DFT results

| crystal | case | functional | remark | result |
|---|---|---|---|---|
| thermal ALD, film: TaSi₂, starting surface: TaSi₂(10-12), Si-terminated, pulse sequence: TaF₅, SiCl₄, H₂ | doses: 10 Pa for 2 s then 100 Pa for 10 s then 100 Pa for 10 s, with 5 s purges | a mean-field microkinetic model on rev-vdW-DF2 (worse than guessing on published processes) | this model missed its lab check; some by-products' volatility is assumed; no growth of TaSi2; that may be false, as this functional puts deposition too far uphill; not yet steady | net Si GPC at 100 °C -0.0094 atoms/nm²; net Ta GPC at 100 °C 0.0057 atoms/nm² |
| thermal ALD of TiSi2 on Si-terminated C54-TiSi2(111) from Ti(N(CH3)2)3Cp, then Si3H8 | doses: 10 Pa for 2 s then 100 Pa for 10 s, with 5 s purges | a mean-field microkinetic model on RPBE//rev-vdW-DF2 (worse than guessing on published processes) | this model missed its lab check; the model has no sink for the precursor's carbon, so any that stays limits growth; saturation is unsure, as dense layers rebuild the surface; no growth of TiSi2; that may be false, as this functional puts deposition too far uphill | net Si GPC at 100 °C 0.00 atoms/nm²; net Ti GPC at 100 °C 0.00 atoms/nm²; net Si GPC at 200 °C 0.00 atoms/nm²; net Ti GPC at 200 °C 0.00 atoms/nm²; net Si GPC at 300 °C 0.00 atoms/nm²; net Ti GPC at 300 °C 0.00 atoms/nm² |
| thermal ALD process for WSi₂ with WF₆ as the first precursor and SiH₂Cl₂ as the second reactant on Si-terminated tetragonal WSi₂(112) | doses: 10 Pa for 2 s then 100 Pa for 10 s, with 5 s purges | a mean-field microkinetic model on optB88-vdW//rev-vdW-DF2 (worse than guessing on published processes) | this model missed its lab check; some by-products' volatility is assumed; saturation is unsure, as dense layers rebuild the surface; no growth of WSi2; that may be false, as this functional puts deposition too far uphill | net Si GPC at 100 °C 0.00 atoms/nm²; net W GPC at 100 °C 0.00 atoms/nm²; net Si GPC at 300 °C 0.00 atoms/nm²; net W GPC at 300 °C 0.00 atoms/nm²; net Si GPC at 400 °C 0.00 atoms/nm²; net W GPC at 400 °C 0.11 atoms/nm² |